{"formula": "LaFeSi3", "sg": "I4mm, No. 107", "case": "(100)-oriented surface, 6.2-Å-thick slab", "xc": "r2SCAN+rVV10", "remark": "doubtful: the cells may be in different spin or electronic states, so their differences needn't come from the stated change", "surface energy [J/m2]": 1.57}
{"formula": "V7Co6", "case": "(10-11)-oriented slab, roughly 8 Å in thickness, outermost Co sites occupied by Rh", "xc": "GGA-PBEsol", "remark": "doubtful: the cells may differ in a second way, such as a distortion that only some of them made, so their differences needn't come from the stated change", "mean distance to the nearest neighbour [Å]": 2.363, "height between the outermost atoms [Å]": 7.556, "distance from a replaced site to the nearest atom of the rest of the film [Å]": 2.459}